Task: estimate the r2SCAN+D3(BJ) result for TaHf2Se3Te3 [#8].
Answer: average interlayer spacing 6.616 Å

Q: What does r2SCAN+D3(BJ) give for ordered Hf0.6Ti0.4SSe [#8]?
A: The average interlayer spacing is 6.055 Å.

Q: What does r2SCAN+D3(BJ) give for ordered Hf0.75Zr0.25Se0.25Te1.75 [#8]?
A: The average interlayer spacing is 6.716 Å.

Q: What does r2SCAN+D3(BJ) give for Sn3S4Se2 [#12]?
A: The average interlayer spacing is 6.090 Å.

Q: What does HSE06+D3 give for ordered Sn0.5Ge0.5S0.75Se1.25 [#6]?
A: The average interlayer spacing is 6.254 Å.

Task: estimate the HSE06+D3 result for PtHgCl6 [#12].
Answer: average interlayer spacing 5.331 Å

Task: estimate the r2SCAN+D3(BJ) result for Sn2VTi2S10 [#12].
Answer: average interlayer spacing 5.790 Å

Q: What does HSE06+D3 give for SnHfS4 [#11]?
A: The average interlayer spacing is 6.074 Å.